Computed values

formula & space group & theory & remark & energy of mixing ΔE$_{mix}$ (reference states: ScAuO$_{3}$ and GaAuO$_{3}$, both in space group Cmmm) [meV per atom] \\
\hline
monoclinic Au$_{2}$GaScO$_{6}$ & P2/m, #10 & r2SCANh & doubtful: it includes the strain energy of another functional's geometry & 15.34 \\